First-principles data

Task: estimate the r2SCAN+rVV10 result for monoclinic Hg2ZnSe3 (Cc).
Answer: average volume per atom 26.6 Å^3/atom

Task: estimate the HSEsol result for tetragonal Lu2P3N7 (P-42_1m).
Answer: average volume per atom 10.8 Å^3/atom